- B19 WIr, crystal structure from r2SCAN, cell edges b, a, c in order of increasing length: LAK + Boltzmann transport with a constant mean free path (remark: not checked against measurements) transverse orbital magnetoresistance Δρ/ρ (averaged over three axes, with field times mean free path at 100 T nm) 0.84 %, transverse orbital magnetoresistance Δρ/ρ (averaged over three axes, with field times mean free path at 1000 T nm) 22 %, longitudinal orbital magnetoresistance Δρ/ρ (averaged over three axes, with field times mean free path at 100 T nm) 0.26 %, longitudinal orbital magnetoresistance Δρ/ρ (averaged over three axes, with field times mean free path at 1000 T nm) 5.5 %